W2RuPt3Ni2 (Fmmm) was studied in optB86b-vdW (remark: doubtful: it includes the strain energy of another functional's geometry), where its energy of mixing ΔE_mix (reference states: WRu₂Ni and WPt₂Ni, both in space group P4/mmm) equals -33.78 meV per atom.